Calculated properties

| Compound | Case | Method | Remark | Smallest r(S–Ru) to a substrate atom [Å] | Largest S(adsorbate)–Ru(surface) bond distance [Å] | Δz above the uppermost heavy atom of the adsorbate-free surface [Å] |
|---|---|---|---|---|---|---|
| bare Ru(0001) | S atom (bonded to 3 Ru of the surface) of reacted H2S (split into S (on Ru) and 2 × H (on Ru)), coverage 0.99 per nm² | r²SCAN+rVV10 | other products may be lower | 2.29 | 2.31 | 1.7 |